DFT results

Within r2SCAN meta-GGA, Si3Ge (P-4m2) with B on 2.08% of the Si sites (7.5×10²⁰ cm⁻³) (ordered alloy, periodic array of neutral dopants, site beside 4 Si, at the undoped r2SCAN lattice, site symmetry -42m) (remark: not checked against measurements; another form is close in energy, and other methods may prefer it) is found to have a dopant lattice expansion coefficient β = (Δa/a)/N of -6.11 Å3 and a computed bandgap variation arising from impurity-induced lattice strain alone of -0.035 eV.
Si$_{3}$Ge:C (P-4m2, [C] = 2.5×10²⁰ cm⁻³, 0.694% of Si sites) (ordered alloy, periodic array of neutral dopants, site beside 4 Si, at the undoped r2SCAN lattice, site symmetry -42m) was studied in r2SCAN meta-GGA (remark: not checked against measurements; another form is close in energy, and other methods may prefer it), where its dopant lattice expansion coefficient β = (Δa/a)/N equals -8.39 Å3 and its computed bandgap variation arising from impurity-induced lattice strain alone equals -0.014 eV.